Simulation summary

At the r²SCAN+rVV10 level, amorphous As₁₄Te₈₆ (at.%) (remark: a learned potential made the glass) shows a mean number of nearest neighbours of 2.347 and a formation energy E_f of 0.123 eV/atom. At the r²SCAN level, amorphous Ni₅₀Pd₅₀ (remark: a learned potential made the glass) shows a mean number of nearest neighbours of 12.133 and an average bond distance of 2.621 Å.